Simulation summary

Crystal & Symmetry & Theory & Result & experimental value \\
\hline
SrCa4Pd5 & P4/mmm & r2SCAN & elastic constant (C11) 86.1 GPa; elastic constant (C12) 41.5 GPa; elastic constant (C13) 46.7 GPa; elastic constant (C33) 83.2 GPa; elastic constant (C44) 24.4 GPa; elastic constant (C66) 26.2 GPa & - \\
Ti$_3$Nb$_3$Ge$_4$ & Amm2 & r2SCAN & elastic constant (C11) 237 GPa; elastic constant (C12) 101 GPa; elastic constant (C13) 101 GPa; elastic constant (C22) 308 GPa; elastic constant (C23) 119 GPa; elastic constant (C33) 314 GPa & - \\
YScZr2P4 & P2/m & r2SCAN & elastic constant (C46) 29.9 GPa & - \\
LaRuSn$_3$ & Pm$\bar{3}$n & r2SCAN & elastic constant (C11) 134 GPa; elastic constant (C12) 75.5 GPa; elastic constant (C44) 43.3 GPa & - \\
RbIn$_3$S$_5$ & P2/m & r2SCAN+rVV10 & elastic constant (C44) 20.8 GPa; elastic constant (C55) 20.5 GPa; elastic constant (C66) 12.1 GPa; elastic constant (C15) 5.0 GPa; elastic constant (C25) 4.9 GPa; elastic constant (C35) 3.9 GPa & - \\
potassium dihydrogen phosphate & P2$_1$/c & r2SCAN & elastic constant (C44) 11.4 GPa; elastic constant (C55) 13.4 GPa; elastic constant (C66) 16.1 GPa; elastic constant (C15) -2.9 GPa; elastic constant (C25) 0.2 GPa; elastic constant (C35) -0.9 GPa & - \\
CdSnGeAsP & P1 & r2SCAN & elastic constant (C24) 2.1 GPa; elastic constant (C25) 0.6 GPa; elastic constant (C26) 2.8 GPa; elastic constant (C34) 3.4 GPa; elastic constant (C35) -1.2 GPa; elastic constant (C36) -1.2 GPa & - \\
V3Cr3B8 & Pmm2 & r2SCAN & elastic constant (C44) 241 GPa; elastic constant (C55) 254 GPa; elastic constant (C66) 274 GPa & - \\
MgCoF$_6$ & R$\bar{3}$ & r2SCAN+U & elastic constant (C11) 79.2 GPa; elastic constant (C12) -5.5 GPa; elastic constant (C13) 35.3 GPa; elastic constant (C33) 114 GPa; elastic constant (C44) 59.3 GPa; elastic constant (C14) -25.2 GPa & - \\
AgAl$_5$ & P$\bar{1}$ & r2SCAN & elastic constant (C24) -11.6 GPa; elastic constant (C25) 0.0 GPa; elastic constant (C26) 0.0 GPa; elastic constant (C34) 1.4 GPa; elastic constant (C35) -1.8 GPa; elastic constant (C36) 0.4 GPa & - \\
BaSrS$_2$ & P4/nmm & r2SCAN+rVV10 & elastic constant (C11) 87.0 GPa; elastic constant (C12) 43.9 GPa; elastic constant (C13) 17.6 GPa; elastic constant (C33) 114 GPa; elastic constant (C44) 21.7 GPa; elastic constant (C66) 47.8 GPa & - \\
Sr$_3$Ag$_2$Zn$_4$ & C2/m & r2SCAN & elastic constant (C11) 56.0 GPa; elastic constant (C12) 37.0 GPa; elastic constant (C13) 24.2 GPa; elastic constant (C22) 67.6 GPa; elastic constant (C23) 38.2 GPa; elastic constant (C33) 57.6 GPa & - \\
Mn$_3$S$_4$ & P$\bar{1}$ & r2SCAN & elastic constant (C45) -2.6 GPa; elastic constant (C46) 5.2 GPa; elastic constant (C56) -1.5 GPa & - \\
chromium oxybromide & Pmmn & r2SCAN+U+rVV10 & elastic constant (C11) 176 GPa; elastic constant (C12) 32.4 GPa; elastic constant (C13) 16.3 GPa; elastic constant (C22) 246 GPa; elastic constant (C23) 11.7 GPa; elastic constant (C33) 38.3 GPa & - \\
Ho$_2$AlSi$_2$ & Immm & r2SCAN & elastic constant (C11) 184 GPa; elastic constant (C12) 58.2 GPa; elastic constant (C13) 58.7 GPa; elastic constant (C22) 141 GPa; elastic constant (C23) 62.7 GPa; elastic constant (C33) 193 GPa & - \\
Ba$_8$Rh$_3$O & R$\bar{3}$m & r2SCAN+rVV10 & elastic constant (C11) 36.8 GPa; elastic constant (C12) 14.4 GPa; elastic constant (C13) 7.0 GPa; elastic constant (C33) 16.7 GPa; elastic constant (C44) 2.3 GPa; elastic constant (C14) 1.6 GPa & - \\
platinum & - & r2SCAN & elastic constant (C11) 329 GPa; elastic constant (C12) 243 GPa; elastic constant (C44) 55.3 GPa & C11 346.7 GPa (fcc, 298 K), C12 250.7 GPa (single crystal, 300 K), C44 76.5 GPa (fcc) \\
Sc$_8$Ni$_2$Ir & C2/m & r2SCAN & elastic constant (C44) 36.5 GPa; elastic constant (C55) 25.7 GPa; elastic constant (C66) 36.1 GPa; elastic constant (C15) -2.6 GPa; elastic constant (C25) 0.8 GPa; elastic constant (C35) -4.1 GPa & - \\
IrPdGa$_2$ & P4/mmm & r2SCAN & elastic constant (C11) 334 GPa; elastic constant (C12) 94.2 GPa; elastic constant (C13) 159 GPa; elastic constant (C33) 228 GPa; elastic constant (C44) 43.6 GPa; elastic constant (C66) 47.0 GPa & - \\
Ca$_2$NiCoN$_2$ & Pmmm & r2SCAN & elastic constant (C11) 307 GPa; elastic constant (C12) 42.4 GPa; elastic constant (C13) 49.3 GPa; elastic constant (C22) 299 GPa; elastic constant (C23) 54.5 GPa; elastic constant (C33) 152 GPa & - \\
Ta3V3C & Fd-3m & r2SCAN & elastic constant (C11) 347 GPa; elastic constant (C12) 171 GPa; elastic constant (C44) 109 GPa & - \\
BaFeBP$_2$O$_9$ & P$\bar{1}$ & r2SCAN+U & elastic constant (C24) -3.7 GPa; elastic constant (C25) -12.1 GPa; elastic constant (C26) 5.8 GPa; elastic constant (C34) -3.5 GPa; elastic constant (C35) 6.2 GPa; elastic constant (C36) -0.2 GPa & - \\
La2RuGa2 & C2/m & r2SCAN & elastic constant (C11) 97.3 GPa; elastic constant (C12) 54.6 GPa; elastic constant (C13) 40.6 GPa; elastic constant (C22) 113 GPa; elastic constant (C23) 43.3 GPa; elastic constant (C33) 119 GPa & - \\
C$_{18}$H$_{14}$N$_2$O$_4$ & P$\bar{1}$ & r2SCAN+rVV10 & elastic constant (C11) 26.9 GPa; elastic constant (C12) 24.2 GPa; elastic constant (C13) 13.2 GPa; elastic constant (C22) 61.7 GPa; elastic constant (C23) 19.0 GPa; elastic constant (C33) 17.1 GPa & - \\